Calculated properties

crystal, symmetry, case, theory, remark, result
monoclinic ZrPtSSe3, Pm, -, v2-sregTM, -, theoretical widest gap near the Fermi level 0.386 eV; theoretical gap between filled and empty levels 0.386 eV
monoclinic AsSe2, C2/m, "two-dimensional structure, 5-layer slab", vdW-DF2, -, ionization energy 5.27 eV
Pd4In3Al, P4/mmm, "neutral Pd-on-Al antisite, 32-atom cell", N12, -, density of states within about 0.4 eV of the Fermi level 0.365 states/eV per atom
hexagonal tantalum diboride, -, "Au replacing Ta, 1 out of 24", SOGGA, -, density of states within about 0.4 eV of the Fermi level 0.303 states/eV per atom
SrMg2YAu4, R-3m, "neutral Mg vacancy, 32-atom cell, from the pure elements", PBEsol, doubtful, formation energy 1.54 eV
RhPt3Al4, R3, "Ir substituting for Pt, 1 in 12", MS1, doubtful: it includes the strain energy of another functional's geometry, substitution energy 0.74 eV
tetragonal MgZrSb, I4/mmm, -, PBEsol, -, bulk modulus 73 GPa
tetragonal titanium trialuminide, I4/mmm, "Pt replacing Al (site 4 of 5), 8.33% Pt doping", PBEsol, -, density of states within about 0.4 eV of the Fermi level 0.521 states/eV per atom